DFT results

[PET-OMat-S (machine-learned potential)] HfMo8 (I4/mmm): B0 = 226 GPa
[DFT-LDA] Ge₂Te₃ (P3̄1m), uniaxial [0001] strain of +1%: N(E) within ~0.2 eV of EF = 0.416 states/eV per atom
[vdW-DF] Mg₅Hg₂Se₃Te₄ (R3m) (remark: doubtful: it includes the strain energy of another functional's geometry): formation energy from the elements = -0.86 eV atom⁻¹
[GGA-PBEsol] Co₆Al (R3̄), pressure: 3 GPa: total magnetic moment per atom = 1.29 μ_B/atom
[MGGAC] GaAl₄BP₆ (P3m1): hole effective mass (harmonic mean over directions) = 0.414 m0
[rVV10] Ti₃Se₂Te₄ (P3̄m1): N(E) within ~0.2 eV of EF = 0.506 states/eV per atom, G_Hill = 20.73 GPa, modulus of elasticity (Hill average) = 52.11 GPa, single-crystal elastic constant C11 = 85.07 GPa, single-crystal elastic constant C12 = 23.23 GPa, single-crystal elastic constant C13 = 18.77 GPa
[r²SCAN] Sc4AsP3S8Se8 (C2): density = 3.360 g/cm³, mean NN distance = 2.196 Å, unit-cell parameter a = 21.15 Å, b = 7.695 Å, unit cell dimension c = 8.066 Å, conventional unit cell angle β = 111.5 degrees
[r²SCAN] SrIrNi (Imma), uniaxial [100] strain of +1.6%: unit-cell parameter a = 5.331 Å, b = 5.343 Å, unit cell dimension c = 7.525 Å, density = 10.49 g/cm³, mean NN distance = 2.814 Å, shortest Ni–neighbor distance in the first coordination shell = 2.664 Å